Calculated properties

We ran r²SCAN+rVV10 on Na3Sr2YbBi3 (space group Amm2, orthorhombic) and found that its R(450 nm) is 45 %, its R(550 nm) is 42 %, its R(633 nm) is 37 % and its R(650 nm) is 36 %.